Calculated properties

With GGA-PBEsol, we obtain for monoclinic In4AlP2As3 (1 0 0) (C2) (4.7 Å film) a surface energy of 0.94 J/m^2.
Calculations on the (11-20) surface of Y2ScAlN4 (R3m) (6.6 Å film) with GGA-PBE yield a surface energy of 1.71 J/m^2.
With GGA-PBE, we obtain for orthorhombic IrPtGeSi (0 1 0) (Pmc21) (6.1 Å film) (remark: doubtful: it includes the strain energy of another functional's geometry) a surface energy of 1.93 J/m^2.
With r2SCAN+rVV10, we obtain for the (100) surface of ZrO2 (Pca21) (8.0 Å film) (remark: doubtful: the cells may differ in a second way, such as a distortion that only some of them made, so their differences needn't come from the stated change) a surface energy of 1.66 J/m^2. When ZrO2 (amorphous) is measured, the mean surface energy is 0.5 J/m² (surface in air, drop solution calorimetry).
Calculations on cubic NiCu2 (1 1 1) (Fm-3m) (9.5 Å film) with vdW-DF-cx (remark: doubtful: it includes the strain energy of another functional's geometry) yield a surface energy of 1.35 J/m^2.
With GGA-PBE, we obtain for cinnabar-type cadmium telluride (10-10) (13.3 Å film) a surface energy of 0.30 J/m^2.
With GGA-PBE, we obtain for rhombohedral GaAlO3 (0001) (R-3) (13.4 Å film) a surface energy of 0.91 J/m^2.
With GGA-PBEsol, we obtain for cubic TiTaRu2 (1 1 0) (Fm-3m) (8.8 Å film) (remark: doubtful: it includes the strain energy of another functional's geometry) a surface energy of 2.49 J/m^2.
With LDA, we obtain for the (100) surface of HfO2 (Pca21) (10.5 Å film) (remark: doubtful: it includes the strain energy of another functional's geometry) a surface energy of 2.02 J/m^2.
With r2SCAN+SOC, we obtain for orthorhombic TaNbP2 (0 1 0) (Imm2) (8.4 Å film) (remark: doubtful: it includes the strain energy of another functional's geometry) a surface energy of 2.90 J/m^2.
Calculations on orthorhombic Ru3Co (1 0 0) (Imm2) (5.3 Å film) with GGA-PBE (remark: doubtful: it includes the strain energy of another functional's geometry) yield a surface energy of 3.21 J/m^2.
Calculations on the (001) surface of Ni2GeSi (P21/m) (11.3 Å film) with GGA-PBEsol yield a surface energy of 1.65 J/m^2.